Calculated properties

We ran r²SCAN+rVV10 on TiCl4 adsorbed on hydroxylated bixbyite Y2O3(111), with 3.1 bridging OH per nm² (coverage 0.52 per nm², intact) (remark: at best metastable, as a reacted form is lower in r2SCAN+rVV10) and found that its length of the shortest adsorbate-to-surface Cl-Y bond is 2.86 Å, its length of the shortest adsorbate-to-surface Ti-O bond is 1.74 Å, its minimum H-bond length, surface O-H···Cl (H···acceptor distance) is 2.38 Å and its largest change in d(Ti–Cl) from the free to the adsorbed molecule is 0.316 Å.